Computed values

We ran HSE06 on N_O near the a-HfO2/a-InGaZn4O7 interface (0.5 angstroms inside the InGaZn4O7 (amorphous) from interface 1) (remark: one site in one model; the glass itself may hold the carrier; the defect moves or rebonds away from this site; its depth differs with its charge; this method missed its lab check) and found that its E(+5/+3) − E_V, with E_V of amorphous InGaZn4O7 is 1.50 eV.

When Ga_i point defect near the interface of a-Al2O3 on a-InGaZn4O7 (1.0 Å deep in a-InGaZn4O7 from interface 1, 5 O bonded in charge state +3, 3 O + 1 Zn bonded in charge state +1) is calculated with HISS (remark: one site in one model; a metastable level in HSE06; includes a wider rearrangement of the stack; the defect moves or rebonds away from this site; the same calculation in HSE06 missed its lab check), the E(+2/+1) − E_V, with E_V of amorphous InGaZn4O7 is 2.53 eV.